1. amorphous InGaZnO4 of low density (5.53 g/cm³), Zn atom (bonded to 4 O; 4.00 Å from the defect) at an O vacancy (charge 0; the missing O was bonded to 1 In, 1 Ga and 1 Zn; nearest metals Zn at 1.4 Å, Ga at 1.7 Å, In at 1.9 Å, Zn at 2.8 Å and Zn at 3.4 Å): LAK on r2SCAN geometries (remark: such values missed their lab check; a learned potential made the glass) ⁶⁷Zn quadrupolar coupling constant C_Q 23.9 MHz